Simulation summary

amorphous InGaZnO4, O atom (bonded to 3 In and 1 Zn at 2.08 to 2.13 Å), defect-free, quenched sample 6 / LAK on r2SCAN geometries (remark: such values missed their lab check; a learned potential made the glass) / quadrupole coupling C_Q of ¹⁷O: 1.75 MHz
amorphous phase of In-Ga-Zn-O with 2:1:1 cation stoichiometry, O atom (bonded to 3 Ga; 2.75 Å from the defect) at an O vacancy (charge +2; the missing O was bonded to 1 In, 2 Ga and 1 Zn; nearest metals Ga at 2.1 Å, Ga at 2.2 Å, In at 2.7 Å, Ga at 3.0 Å and Zn at 3.1 Å) / HSE06 on r2SCAN geometries (remark: such values missed their lab check; a learned potential made the glass; includes a lasting rearrangement of the glass) / quadrupole coupling C_Q of ¹⁷O: 5.44 MHz
amorphous phase of In-Ga-Zn-O with 1:3:6 cation stoichiometry, O atom (bonded to 1 Ga and 3 Zn at 1.89 to 2.20 Å), defect-free quenched configuration #1 / HSE06 on r2SCAN geometries (remark: such values missed their lab check; a learned potential made the glass) / quadrupole coupling C_Q of ¹⁷O: 2.96 MHz
amorphous phase of In-Ga-Zn-O with 3:2:1 cation stoichiometry, O atom (bonded to 2 In and 1 Ga; 3.47 Å from the defect) at interstitial H (charge -1; as a hydroxyl; nearest metals In at 2.6 Å, In at 2.7 Å, In at 2.9 Å, In at 2.9 Å and Ga at 3.2 Å) / LAK on r2SCAN geometries (remark: such values missed their lab check; a learned potential made the glass; it may ionize in a larger cell; metals trap two of the electrons, and in HSE06 such forms are almost never as stable as charge +1; the sign means little, as η is near 1) / quadrupole coupling C_Q of ¹⁷O: 4.34 MHz